Crystal & Symmetry & Case & Functional & Remark & Total spin magnetic moment of the cell [μ_B] & Largest local spin magnetic moment μ_spin [μ_B] \\
\hline
rhombohedral ordered YSc0.5In0.5N2 & R3m, no. 160 & neutral Va(Y) (site 1 of 2), supercell size: 32 atoms & PBEsol & doubtful & 0.441 & 0.067 \\